Calculated properties

* amorphous SiO2 surface with 4.1 OH groups per nm², band of the skeletal bend at N bonded to two C and Hf (mixed with the skeletal bend at Hf bonded to two N and two O; one mode per cell) at the reacting site before the step (O)2Hf(NEtMe)2* + H2O → (O)2Hf(NEtMe)(OH)* + HNEtMe (earlier: Hf(NEtMe)4 binds at O-H and loses NEtMe as HNEtMe, then the grafted group loses NEtMe as HNEtMe to another O-H), cell covering 1.5 square nanometres: rev-vdW-DF2 (remark: such values missed their lab check in r2SCAN+rVV10; one small patch, and a learned potential made the glass) harmonic vibrational wavenumber ν̃ 410 cm⁻¹
* O/Ru(0001) at θ = 1/4 ML, hcp hollow sites, (2×2), band of the C-H stretch of CH3 bonded to N (the highest in wavenumber of 3 such; 3 modes per cell) at the reacting site after the step Ti(NMe2)4 → Ti(NMe2)3* + NMe2*, cell covering 1.0 square nanometres: rev-vdW-DF2 (remark: such values missed their lab check in r2SCAN+rVV10; the product may have lower forms) intensity-weighted band centre (harmonic) 2900 cm⁻¹
* adsorbate-free β-Si3N4(0001) surface, band of the umbrella of CH3 bonded to Si (2 modes per cell) at the reacting site after the step SiMe3(NMe2) → SiMe3* + NMe2*, cell covering 1.5 square nanometres: rev-vdW-DF2 (remark: such values missed their lab check in r2SCAN+rVV10; the product may have lower forms) intensity-weighted band centre (harmonic) 1244 cm⁻¹
* hydrogen-terminated silicon (100)-(2×1) with one hydrogen atom at each end of every dimer, band of the antisymmetric Hf-N stretch of N bonded to two C and Hf (mixed with the rock of CH3 bonded to C; skeletal bend at N bonded to two C and Hf; one mode per cell) at the reacting site after the step Si-H* + Hf(NEt2)4 → Si-Hf(NEt2)3* + HNEt2, cell covering 1.2 square nanometres: r2SCAN+rVV10 (remark: the product may have lower forms) harmonic vibrational wavenumber ν̃ 439 cm⁻¹, ω_harm (D in place of H) 389 cm⁻¹